| Formula | Space group | Case | Functional | Remark | Result |
|---|---|---|---|---|---|
| Cu | Fm-3m | Mg on Cu's site at the intrinsic stacking fault on (111) | r2SCAN | not checked against measurements | segregation energy at the site closest to the fault plane (negative = bound) -0.045 eV |
| Ag | Fm-3m, #225 | Be substituting for Ag at an intrinsic stacking fault (ISF) on (111) | RPBE on rescaled r²SCAN geometries (VASP) | not checked against measurements | segregation energy at the site closest to the fault plane (negative = bound) -0.002 eV |
| Ru | P6_3/mmc | W_Ru at the (0001) I2 stacking fault | PBEsol on r²SCAN geometries | not checked against measurements | segregation energy at the site closest to the fault plane (negative = bound) -0.087 eV |
| Al in place of one Ir atom 0.8 Å below the Si-terminated IrSi(011) surface | - | axes b < a < c | rev-vdW-DF2 | this method missed its lab check on pure metals; reference state: a whole plane shifted sideways, so it may depend on the slab's size | segregation energy relative to the equivalent site 3.5 Å below the surface (negative if this site is favored) -0.29 eV |